Calculated properties

Task: estimate the r2SCAN+rVV10 result for substitutional Sb on the Ga site in freestanding GaTe monolayer (remark: not checked against measurements).
Answer: formation energy when neutral (from solid Sb and solid Ga) 1.99 eV

Q: What does r2SCAN on r2SCAN+rVV10 geometries give for a surface Ru atom (bonded to 2 H and 9 Ru, and to Br of the adsorbate; level with the adsorbate-free surface's top heavy atom; one of 3 alike) beside reacted Br2 (split into 2 × Br (on Ru)) on H/Ru(0001) (1 ML, fcc hollow) (surface coverage 0.99 nm⁻²) (remark: other products may be lower)?
A: The Bader charge of Ru (ground state) is 0.19 e and the Bader charge of Ru (with the core hole, counting its charge) is -0.12 e.

Task: estimate the PBEsol + dilute-defect thermodynamics result for Hf on the Al site in Al3Hf intermetallic (space group I4/mmm) (Al sublattice 4d, Strukturbericht D0_22) (remark: not checked against measurements).
Answer: effective formation energy at low temperature (stoichiometric crystal) 1.54 eV

Q: What does r2SCAN ΔSCF on HSE06 geometries give for a Si atom (bonded to 4 Si at 2.35 to 2.51 Å; 4.2 Å from the defect's centre; 6.7 Å into the Si from the interface) at interstitial H (charge -1; 9.1 Å into the Si from the interface) in a stack of model 2 of the SiO2/Si(001) interface (remark: atoms' shifts narrowly missed their lab check; one small model of the interface; the frozen core made Si's shifts 12% too large in test molecules)?
A: The core-level Si 2p binding-energy shift (relative to the mean line inside the Si without the defect) is -0.78 eV.

Q: What does rev-vdW-DF2//r2SCAN+rVV10 give for the etch step (*C)3SiH + H(g) → (*C)2SiH2 + *C• (H• breaking the Si-C back bond, from the Si side) on hydrogen-terminated 4H-SiC(0001) with one Si-H bond per top-layer Si atom (simulation cell of 0.98 nm²) (remark: not checked against measurements; on the hexagonally stacked one of this polytype's two terraces)?
A: The adsorption energy before reaction (negative if bound) is -0.07 eV and the reaction energy (from the separated reactants to the product) is 0.35 eV.

Q: What does ωB97M-V//ωB97X-D3(BJ) give for the splitting of a free MoClBr molecule into neutral MoCl and Br fragments (remark: not checked against measurements)?
A: The bond dissociation energy at 0 K is 3.26 eV.

Task: estimate the r2SCAN+rVV10 result for a single Cu adatom on one layer of pseudomorphic Pd on Mo(110) (remark: this method missed its lab check on metal adatoms; the added element's arrangement is assumed).
Answer: adsorption energy from the free atom (negative if bound) -3.157 eV

Q: What does scalar-relativistic r2SCAN give for an isolated pair of neutral Mn and Br atoms (lowest electronic state found, head-on collision, by centre-of-mass energy) (remark: not checked against measurements)?
A: The distance of closest approach (at 1 eV) is 1.744 Å, the distance of closest approach (at 3 eV) is 1.663 Å, the distance of closest approach (at 10 eV) is 1.499 Å, the distance of closest approach (at 30 eV) is 1.287 Å, the distance of closest approach (at 100 eV) is 1.023 Å and the distance of closest approach (at 300 eV) is 0.795 Å.

Q: What does transition-state theory on rev-vdW-DF2//r2SCAN+rVV10 give for the reaction O-H* + Hf(OtBu)4 → O-Hf(OtBu)3* + tBuOH (Hf(OtBu)4 = tetrakis(tert-butoxo)hafnium) at a full inhibitor layer of butylphosphonic acid (bound by BuPO3H2 + OH* → PC4H10O3* + H2O; 3.3 per nm²) on OH-terminated amorphous HfO2 (6.7 OH nm⁻²) (in-plane cell area 1.19 nm², pressure of the gas 10 Pa) (remark: not checked against measurements; crowded by its periodic images; from a constrained structure, not a true saddle; one patch of a glass that a learned potential made; other bonds change too; with estimated vibrations)?
A: The log10 of the rate constant of the reaction from the adsorbed state in s⁻¹ (250 °C) is -61.1.

Q: What does DFT-PBEsol give for the (301)[010] symmetric tilt grain boundary in WSi2 with the C11b structure (remark: not checked against measurements)?
A: The grain boundary energy is 1.873 J/m².

Task: estimate the RPBE result for Cu_5/θ-TaN(0001)-Ta (clean surface, Ta-terminated) (not reacted with the substrate) (remark: the same calculation in r2SCAN+rVV10 missed its lab check; a larger cell may hold a lower, longer shape).
Answer: energy of the heaped or upright form less the flat-lying form 1.15 eV

Q: What does RPBE//r2SCAN+rVV10 give for the reaction Ge2H6(g) + H* → GeH3* + GeH4(g) (exchange with a surface group; the molecule's Ge atom gives one of its own H atoms to the leaving group, and takes the surface's) at a surface Ge atom on H-covered Ge(001)-2×1 (2.56 nm² cell) (remark: not checked against measurements)?
A: The activation barrier (from the adsorbed state) is 1.23 eV, the transition-state energy (relative to the separated reactants) is 1.61 eV, the reverse barrier (from the adsorbed products) is 1.54 eV and the overall barrier (largest rise from any state to a later one, desorption included) is 1.61 eV.